First-principles data

Cd3PCl3 in Pnma, No. 62 by r²SCAN with spin–orbit coupling → spin-orbit-induced spin splitting in the valence band 0.00 meV, linear-in-k valence-band spin-splitting parameter 0.00 eV Å, conduction-band spin splitting 0.00 meV, spin-splitting strength α in the conduction band 0.00 eV Å
SnAl5Ca5 in P-6m2, No. 187 by r²SCAN → ΔEf -0.4 eV atom⁻¹
MgCuAg2F6 in P21/c, No. 14 by r²SCAN+U → Ag 4d PDOS per atom integrated over occupied states 10, occupied Ag 4d band center relative to the valence band maximum -0.51 eV, Cu 3d PDOS per atom integrated over occupied states 9.1, occupied Cu 3d band center relative to the valence band maximum -3.65 eV, F 2p PDOS per atom integrated over occupied states 5.8, occupied F 2p band center relative to the valence band maximum -3.74 eV
Pd8AuSi2 in P1 by r²SCAN → Pd 4d PDOS per atom integrated over occupied states 9.3, DOS-weighted average of E − EF over occupied Pd 4d states -2.95 eV, Au 5d PDOS per atom integrated over occupied states 9.7, DOS-weighted average of E − EF over occupied Au 5d states -4.02 eV, Si 3p PDOS per atom integrated over occupied states 2.6, DOS-weighted average of E − EF over occupied Si 3p states -4.54 eV
Sc7Mg2Co2 in Imm2 by r²SCAN → mean Bader effective charge QB of Sc 1.02 e, mean Bader effective charge QB of Mg -0.75 e, mean Bader effective charge QB of Co -2.81 e
Rh2NiMgB in P4/mmm, No. 123 by r²SCAN → B quadrupolar coupling constant CQ (absolute value) 0.159 MHz, highest zero-field quadrupole resonance frequency of the B nuclei 0.080 MHz
RuZnLaSrO6 in Pc, No. 7 by r²SCAN → effective mass of holes in the b direction 8.8 mₑ, mh* (12° from a) 13 mₑ, m* of holes at 12° from the normal to (001) 18 mₑ
InPtMg in P-62m, No. 189 by r²SCAN → imaginary part of the interband dielectric function at 0.5 eV 47, imaginary part of the interband dielectric function at 0.75 eV 34, imaginary part of the interband dielectric function at 1 eV 42, imaginary part of the interband dielectric function at 1.25 eV 47, imaginary part of the interband dielectric function at 1.5 eV 34, imaginary part of the interband dielectric function at 2 eV 16